DFT results

r2SCAN + SOC predicts that holes in SrCl2·6H2O in P321 has a thermoelectric power at 600 K and a carrier density of 1e+18 cm⁻³ of 762 μV K⁻¹, a thermoelectric power at 600 K and a carrier density of 1e+19 cm⁻³ of 564 μV K⁻¹, a thermoelectric power at 600 K and a carrier density of 1e+20 cm⁻³ of 366 μV K⁻¹ and a thermoelectric power at 600 K and a carrier density of 1e+21 cm⁻³ of 170 μV K⁻¹.
HSE06 hybrid DFT predicts that hole carriers in layered monoclinic GeSe$_{2}$ has a thermoelectric power at 600 K and a carrier density of 1e+18 cm⁻³ of 657 μV K⁻¹, a thermoelectric power at 600 K and a carrier density of 1e+19 cm⁻³ of 459 μV K⁻¹, a thermoelectric power at 600 K and a carrier density of 1e+20 cm⁻³ of 262 μV K⁻¹ and a thermoelectric power at 600 K and a carrier density of 1e+21 cm⁻³ of 79 μV K⁻¹.
HSE06 + SOC gives conduction electrons in hexagonal SnHgCa in P6$_{3}$mc a thermoelectric power at 600 K and a carrier density of 1e+18 cm⁻³ of -50 μV K⁻¹, a thermoelectric power at 600 K and a carrier density of 1e+19 cm⁻³ of -51 μV K⁻¹, a thermoelectric power at 600 K and a carrier density of 1e+20 cm⁻³ of -60 μV K⁻¹ and a thermoelectric power at 600 K and a carrier density of 1e+21 cm⁻³ of -64 μV K⁻¹.
HSE06 + SOC gives electrons in orthorhombic CaTiO3 in Pnma a thermoelectric power at 600 K and a carrier density of 1e+18 cm⁻³ of -720 μV K⁻¹, a thermoelectric power at 600 K and a carrier density of 1e+19 cm⁻³ of -522 μV K⁻¹, a thermoelectric power at 600 K and a carrier density of 1e+20 cm⁻³ of -328 μV K⁻¹ and a thermoelectric power at 600 K and a carrier density of 1e+21 cm⁻³ of -151 μV K⁻¹.
HSE06 + SOC gives electrons in Ca2Bi in I4/mmm a thermoelectric power at 600 K and a carrier density of 1e+18 cm⁻³ of -259 μV K⁻¹, a thermoelectric power at 600 K and a carrier density of 1e+19 cm⁻³ of -354 μV K⁻¹, a thermoelectric power at 600 K and a carrier density of 1e+20 cm⁻³ of -190 μV K⁻¹ and a thermoelectric power at 600 K and a carrier density of 1e+21 cm⁻³ of -58 μV K⁻¹.
r2SCAN + SOC gives hole carriers in rhombohedral HoTlSe$_{2}$ in R$\bar{3}$m a thermoelectric power at 600 K and a carrier density of 1e+18 cm⁻³ of 430 μV K⁻¹, a thermoelectric power at 600 K and a carrier density of 1e+19 cm⁻³ of 238 μV K⁻¹ and a thermoelectric power at 600 K and a carrier density of 1e+20 cm⁻³ of 89 μV K⁻¹.
r2SCAN + SOC predicts that hole carriers in cubic ZrSrO$_{3}$ has a thermoelectric power at 600 K and a carrier density of 1e+18 cm⁻³ of 809 μV K⁻¹, a thermoelectric power at 600 K and a carrier density of 1e+19 cm⁻³ of 611 μV K⁻¹, a thermoelectric power at 600 K and a carrier density of 1e+20 cm⁻³ of 413 μV K⁻¹ and a thermoelectric power at 600 K and a carrier density of 1e+21 cm⁻³ of 219 μV K⁻¹.
r2SCAN + SOC gives conduction electrons in PbFCl-type LaOCl a thermoelectric power at 600 K and a carrier density of 1e+18 cm⁻³ of -559 μV K⁻¹, a thermoelectric power at 600 K and a carrier density of 1e+19 cm⁻³ of -362 μV K⁻¹, a thermoelectric power at 600 K and a carrier density of 1e+20 cm⁻³ of -176 μV K⁻¹ and a thermoelectric power at 600 K and a carrier density of 1e+21 cm⁻³ of -48 μV K⁻¹.
r2SCAN + SOC gives conduction electrons in CsCl-type GaIr (remark: The undoped crystal's own electrons and holes change the coefficient by 10 μV/K or more up to 10²¹ per cm³ at 300 K, up to 10²¹ at 600 K and up to 10²¹ at 900 K, and the second set's often at heavier doping and lower temperature too. Those values hang on the overlap, and on giving electrons and holes the same relaxation time) a thermoelectric power at 600 K and a carrier density of 1e+18 cm⁻³ of -3 μV K⁻¹, a thermoelectric power at 600 K and a carrier density of 1e+19 cm⁻³ of -3 μV K⁻¹, a thermoelectric power at 600 K and a carrier density of 1e+20 cm⁻³ of -3 μV K⁻¹ and a thermoelectric power at 600 K and a carrier density of 1e+21 cm⁻³ of -6 μV K⁻¹.
HSE06 + SOC gives holes in CuAlGeS4 in I-4 a thermoelectric power at 600 K and a carrier density of 1e+18 cm⁻³ of 790 μV K⁻¹, a thermoelectric power at 600 K and a carrier density of 1e+19 cm⁻³ of 591 μV K⁻¹, a thermoelectric power at 600 K and a carrier density of 1e+20 cm⁻³ of 394 μV K⁻¹ and a thermoelectric power at 600 K and a carrier density of 1e+21 cm⁻³ of 206 μV K⁻¹.
HSE06 + SOC gives electrons in Bi8Te9 in R-3m a thermoelectric power at 600 K and a carrier density of 1e+18 cm⁻³ of -13 μV K⁻¹, a thermoelectric power at 600 K and a carrier density of 1e+19 cm⁻³ of -17 μV K⁻¹, a thermoelectric power at 600 K and a carrier density of 1e+20 cm⁻³ of -59 μV K⁻¹ and a thermoelectric power at 600 K and a carrier density of 1e+21 cm⁻³ of -47 μV K⁻¹.
r2SCAN + SOC predicts that electrons in Ga2S3 in I41md has a thermoelectric power at 600 K and a carrier density of 1e+18 cm⁻³ of -642 μV K⁻¹, a thermoelectric power at 600 K and a carrier density of 1e+19 cm⁻³ of -445 μV K⁻¹, a thermoelectric power at 600 K and a carrier density of 1e+20 cm⁻³ of -252 μV K⁻¹ and a thermoelectric power at 600 K and a carrier density of 1e+21 cm⁻³ of -97 μV K⁻¹.
r2SCAN + SOC gives conduction electrons in triclinic Ag$_{4}$CaF$_{6}$ in P1 (remark: The undoped crystal's own electrons and holes change the coefficient by 10 μV/K or more up to 10¹⁸ per cm³ at 900 K, and the second set's often at heavier doping and lower temperature too. Those values hang on the gap, and on giving electrons and holes the same relaxation time. r2SCAN usually makes a gap too narrow. HSE06 gives these bands a gap of 2.35 eV) a thermoelectric power at 600 K and a carrier density of 1e+18 cm⁻³ of -512 μV K⁻¹, a thermoelectric power at 600 K and a carrier density of 1e+19 cm⁻³ of -316 μV K⁻¹ and a thermoelectric power at 600 K and a carrier density of 1e+20 cm⁻³ of -138 μV K⁻¹.
HSE06 + SOC predicts that hole carriers in cubic SrSiO$_{3}$ in Pm$\bar{3}$m has a thermoelectric power at 600 K and a carrier density of 1e+18 cm⁻³ of 778 μV K⁻¹, a thermoelectric power at 600 K and a carrier density of 1e+19 cm⁻³ of 580 μV K⁻¹, a thermoelectric power at 600 K and a carrier density of 1e+20 cm⁻³ of 382 μV K⁻¹ and a thermoelectric power at 600 K and a carrier density of 1e+21 cm⁻³ of 194 μV K⁻¹.
HSE06 + SOC gives conduction electrons in skutterudite CoP$_{3}$ a thermoelectric power at 600 K and a carrier density of 1e+18 cm⁻³ of 26 μV K⁻¹, a thermoelectric power at 600 K and a carrier density of 1e+19 cm⁻³ of -247 μV K⁻¹, a thermoelectric power at 600 K and a carrier density of 1e+20 cm⁻³ of -228 μV K⁻¹ and a thermoelectric power at 600 K and a carrier density of 1e+21 cm⁻³ of -118 μV K⁻¹.
r2SCAN + SOC predicts that electrons in NaZnSiO3(OH) in P212121 has a thermoelectric power at 600 K and a carrier density of 1e+18 cm⁻³ of -482 μV K⁻¹, a thermoelectric power at 600 K and a carrier density of 1e+19 cm⁻³ of -287 μV K⁻¹ and a thermoelectric power at 600 K and a carrier density of 1e+20 cm⁻³ of -115 μV K⁻¹.
HSE06 + SOC predicts that conduction electrons in rhombohedral TiZnF$_{6}$ in R$\bar{3}$ (remark: The electrons are so heavy that they may hop rather than move in bands, which the calculation assumes) has a thermoelectric power at 600 K and a carrier density of 1e+18 cm⁻³ of -893 μV K⁻¹, a thermoelectric power at 600 K and a carrier density of 1e+19 cm⁻³ of -694 μV K⁻¹, a thermoelectric power at 600 K and a carrier density of 1e+20 cm⁻³ of -496 μV K⁻¹ and a thermoelectric power at 600 K and a carrier density of 1e+21 cm⁻³ of -297 μV K⁻¹.
r2SCAN + SOC gives conduction electrons in monoclinic In$_{2}$CaF$_{8}$ in C2/m a thermoelectric power at 600 K and a carrier density of 1e+18 cm⁻³ of -514 μV K⁻¹, a thermoelectric power at 600 K and a carrier density of 1e+19 cm⁻³ of -318 μV K⁻¹ and a thermoelectric power at 600 K and a carrier density of 1e+20 cm⁻³ of -140 μV K⁻¹.
HSE06 + SOC gives conduction electrons in monoclinic Ga$_{3}$PTe$_{3}$ in Cm a thermoelectric power at 600 K and a carrier density of 1e+18 cm⁻³ of -368 μV K⁻¹, a thermoelectric power at 600 K and a carrier density of 1e+19 cm⁻³ of -275 μV K⁻¹ and a thermoelectric power at 600 K and a carrier density of 1e+20 cm⁻³ of -144 μV K⁻¹.
HSE06 + SOC predicts that hole carriers in antiperovskite SnCa$_{3}$O has a thermoelectric power at 600 K and a carrier density of 1e+18 cm⁻³ of 150 μV K⁻¹, a thermoelectric power at 600 K and a carrier density of 1e+19 cm⁻³ of 196 μV K⁻¹ and a thermoelectric power at 600 K and a carrier density of 1e+20 cm⁻³ of 87 μV K⁻¹.
r2SCAN + SOC predicts that conduction electrons in BaCaAl4O8 (barium calcium aluminum oxide) in P-31m has a thermoelectric power at 600 K and a carrier density of 1e+18 cm⁻³ of -468 μV K⁻¹, a thermoelectric power at 600 K and a carrier density of 1e+19 cm⁻³ of -273 μV K⁻¹ and a thermoelectric power at 600 K and a carrier density of 1e+20 cm⁻³ of -106 μV K⁻¹.
r2SCAN + SOC predicts that hole carriers in orthorhombic IrLi$_{3}$H$_{6}$ in Pnma (remark: The holes are so heavy that they may hop rather than move in bands, which the calculation assumes) has a thermoelectric power at 600 K and a carrier density of 1e+18 cm⁻³ of 859 μV K⁻¹, a thermoelectric power at 600 K and a carrier density of 1e+19 cm⁻³ of 661 μV K⁻¹, a thermoelectric power at 600 K and a carrier density of 1e+20 cm⁻³ of 462 μV K⁻¹ and a thermoelectric power at 600 K and a carrier density of 1e+21 cm⁻³ of 262 μV K⁻¹.
HSE06 + SOC gives hole carriers in tetragonal Bi$_{2}$O$_{2}$Te in I4/mmm a thermoelectric power at 600 K and a carrier density of 1e+18 cm⁻³ of -10 μV K⁻¹, a thermoelectric power at 600 K and a carrier density of 1e+19 cm⁻³ of 18 μV K⁻¹, a thermoelectric power at 600 K and a carrier density of 1e+20 cm⁻³ of 157 μV K⁻¹ and a thermoelectric power at 600 K and a carrier density of 1e+21 cm⁻³ of 56 μV K⁻¹.
r2SCAN + SOC predicts that hole carriers in delta-Y$_{2}$Si$_{2}$O$_{7}$ in Pnma has a thermoelectric power at 600 K and a carrier density of 1e+18 cm⁻³ of 755 μV K⁻¹, a thermoelectric power at 600 K and a carrier density of 1e+19 cm⁻³ of 556 μV K⁻¹, a thermoelectric power at 600 K and a carrier density of 1e+20 cm⁻³ of 358 μV K⁻¹ and a thermoelectric power at 600 K and a carrier density of 1e+21 cm⁻³ of 157 μV K⁻¹.
HSE06 + SOC predicts that holes in Sr2MgWO6 in Fm-3m has a thermoelectric power at 600 K and a carrier density of 1e+18 cm⁻³ of 807 μV K⁻¹, a thermoelectric power at 600 K and a carrier density of 1e+19 cm⁻³ of 609 μV K⁻¹, a thermoelectric power at 600 K and a carrier density of 1e+20 cm⁻³ of 411 μV K⁻¹ and a thermoelectric power at 600 K and a carrier density of 1e+21 cm⁻³ of 217 μV K⁻¹.
HSE06 hybrid DFT gives conduction electrons in orthorhombic DyCl$_{3}$ in Cmcm a thermoelectric power at 600 K and a carrier density of 1e+18 cm⁻³ of -596 μV K⁻¹, a thermoelectric power at 600 K and a carrier density of 1e+19 cm⁻³ of -399 μV K⁻¹, a thermoelectric power at 600 K and a carrier density of 1e+20 cm⁻³ of -209 μV K⁻¹ and a thermoelectric power at 600 K and a carrier density of 1e+21 cm⁻³ of -71 μV K⁻¹.
r2SCAN+U + SOC gives holes in O1-NiO2 in P-3m1 (remark: The undoped crystal's own electrons and holes change the coefficient by 10 μV/K or more up to 10¹⁸ per cm³ at 900 K, and the second set's often at heavier doping and lower temperature too. Those values hang on the gap, and on giving electrons and holes the same relaxation time. HSE06 gives these bands a gap of 2.49 eV) a thermoelectric power at 600 K and a carrier density of 1e+18 cm⁻³ of 848 μV K⁻¹, a thermoelectric power at 600 K and a carrier density of 1e+19 cm⁻³ of 650 μV K⁻¹, a thermoelectric power at 600 K and a carrier density of 1e+20 cm⁻³ of 451 μV K⁻¹ and a thermoelectric power at 600 K and a carrier density of 1e+21 cm⁻³ of 255 μV K⁻¹.
r2SCAN + SOC predicts that holes in Al2Si2O5(OH)4 in P1 (remark: The holes are so heavy that they may hop rather than move in bands, which the calculation assumes) has a thermoelectric power at 600 K and a carrier density of 1e+18 cm⁻³ of 817 μV K⁻¹, a thermoelectric power at 600 K and a carrier density of 1e+19 cm⁻³ of 618 μV K⁻¹, a thermoelectric power at 600 K and a carrier density of 1e+20 cm⁻³ of 420 μV K⁻¹ and a thermoelectric power at 600 K and a carrier density of 1e+21 cm⁻³ of 220 μV K⁻¹.
HSE06 + SOC predicts that hole carriers in tetragonal AgYOTe in P4/nmm has a thermoelectric power at 600 K and a carrier density of 1e+18 cm⁻³ of 626 μV K⁻¹, a thermoelectric power at 600 K and a carrier density of 1e+19 cm⁻³ of 432 μV K⁻¹, a thermoelectric power at 600 K and a carrier density of 1e+20 cm⁻³ of 264 μV K⁻¹ and a thermoelectric power at 600 K and a carrier density of 1e+21 cm⁻³ of 118 μV K⁻¹.
HSE06 + SOC predicts that hole carriers in monoclinic ZnC$_{4}$N$_{2}$H$_{4}$I$_{2}$ in P2$_{1}$/m has a thermoelectric power at 600 K and a carrier density of 1e+18 cm⁻³ of 744 μV K⁻¹, a thermoelectric power at 600 K and a carrier density of 1e+19 cm⁻³ of 545 μV K⁻¹, a thermoelectric power at 600 K and a carrier density of 1e+20 cm⁻³ of 346 μV K⁻¹ and a thermoelectric power at 600 K and a carrier density of 1e+21 cm⁻³ of 147 μV K⁻¹.
HSE06 + SOC predicts that conduction electrons in kappa-Ga$_{2}$O$_{3}$ has a thermoelectric power at 600 K and a carrier density of 1e+18 cm⁻³ of -414 μV K⁻¹, a thermoelectric power at 600 K and a carrier density of 1e+19 cm⁻³ of -223 μV K⁻¹ and a thermoelectric power at 600 K and a carrier density of 1e+20 cm⁻³ of -75 μV K⁻¹.
r2SCAN + SOC predicts that conduction electrons in triclinic PtSi$_{3}$As$_{2}$ in P1 (remark: The undoped crystal's own electrons and holes change the coefficient by 10 μV/K or more up to 10¹⁸ per cm³ at 600 K and up to 10¹⁹ at 900 K, and the second set's often at heavier doping and lower temperature too. Those values hang on the gap, and on giving electrons and holes the same relaxation time. r2SCAN usually makes a gap too narrow. HSE06 gives these bands a gap of 0.76 eV) has a thermoelectric power at 600 K and a carrier density of 1e+18 cm⁻³ of -460 μV K⁻¹, a thermoelectric power at 600 K and a carrier density of 1e+19 cm⁻³ of -331 μV K⁻¹, a thermoelectric power at 600 K and a carrier density of 1e+20 cm⁻³ of -181 μV K⁻¹ and a thermoelectric power at 600 K and a carrier density of 1e+21 cm⁻³ of -56 μV K⁻¹.